{"formula": "intermetallic LuAg₂", "sg": "I4/mmm", "xc": "DFT-PBE", "density of states within about 0.2 eV of the Fermi level [states/eV per atom]": 0.356, "mean Fermi velocity [10⁵ m/s]": 6.609}